DFT results

Crystal	Space group	System	Theory	Result
RbYIn2I6	R3, no. 146	-	r²SCAN	static dielectric constant ε0 12
CdHOBr	P63mc, no. 186	+4.5% biaxial strain in the (0001) plane, other dimensions held	HISS	calculated lowest direct band-gap energy E_dir 3.467 eV